Crystal  Space group  System  Functional  K0 [GPa]
NbCo3B2  P6/mmm, #191  -  PET-OMat-S (machine-learned potential)  260
NaBa3Ta2O9  P-3m1, #164  -  MACE-MPA-0 (machine-learned potential)  99
Co4CdIn3  P4/mmm, #123  at the lattice parameters of Co4ZnIn3  PBEsol  194
CaRuFeGe2  I-4m2  -  PET-OMat-S (machine-learned potential)  94